Co$_2$Fe$_5$Ni (Pm, monoclinic), Ni$_\text{Fe}^{0}$ (next to 1 Co, 5 Fe and 2 Ni), 32-site supercell | r²SCAN | density of states within about 0.4 eV of the Fermi level: 0.636 states/eV per atom | spin polarisation near the Fermi level: -58.03 % | net spin moment of the cell: 71.54 μB | largest spin moment on one atom: 2.988 μB
B$_3$FeRu$_2$ (R32, rhombohedral) | HISS | density of states within about 0.4 eV of the Fermi level: 0.226 states/eV per atom | energy of mixing from RuB and FeB in the P-6m2 structure: 51.49 meV/atom
BW$_2$ (I4/mcm, tetragonal) | AM05 | density of states within about 0.4 eV of the Fermi level: 0.550 states/eV per atom
InPdPtZr (F-43m, cubic), Ge$_\text{In}$, 1 of 8 replaced | HSE | density of states within about 0.4 eV of the Fermi level: 0.437 states/eV per atom
Au$_4$Ga$_3$La$_2$Zn (C222, orthorhombic) | r²SCAN+SOC | density of states within about 0.4 eV of the Fermi level: 0.518 states/eV per atom
Co$_6$Fe$_8$MnNi (Fmmm, orthorhombic) | SCAN+rVV10 | density of states within about 0.4 eV of the Fermi level: 0.534 states/eV per atom | spin polarisation near the Fermi level: -42.82 % | largest spin moment on one atom: 2.995 μB
Nb$_2$RuZr$_2$ (R3m, rhombohedral) | r²SCAN | density of states within about 0.4 eV of the Fermi level: 0.965 states/eV per atom | energy of mixing from Zr4Ru and Nb4Ru in the R-3m structure: 84.82 meV/atom
CuAu-type IrNb | HISS | density of states within about 0.4 eV of the Fermi level: 0.622 states/eV per atom
Ge$_2$NbSb$_2$V (P4mm, tetragonal) | rev-vdW-DF2 | density of states within about 0.4 eV of the Fermi level: 0.334 states/eV per atom
AsRhSr (P6$_3$/mmc, hexagonal), Ba$_\text{Sr}$, 1 of 8 replaced | r²SCAN | density of states within about 0.4 eV of the Fermi level: 0.769 states/eV per atom
TaW3S2Se6 (Pm), As substituting for Se (site 5 of 6), 1 in 12 | LDA | density of states within about 0.4 eV of the Fermi level: 0.430 states/eV per atom
TiW (Pmmn, orthorhombic), V$_\text{W}^{0}$ (next to 8 Ti and 6 W), 32-site supercell | OFR2 | density of states within about 0.4 eV of the Fermi level: 1.332 states/eV per atom
MoRu$_3$ (Cmcm, orthorhombic) | HSE | density of states within about 0.4 eV of the Fermi level: 0.786 states/eV per atom
Pt$_3$Ta$_5$ (Cmmm, orthorhombic) | LAK | density of states within about 0.4 eV of the Fermi level: 0.664 states/eV per atom
AlGaScZn (Pmmm, orthorhombic), Ti$_\text{Sc}$, 1 of 8 replaced | r²SCAN | density of states within about 0.4 eV of the Fermi level: 0.293 states/eV per atom
CaCu$_2$Ga$_3$ (P6/mmm, hexagonal), Pd$_\text{Cu}$, 1 of 12 replaced | HSE | density of states within about 0.4 eV of the Fermi level: 0.230 states/eV per atom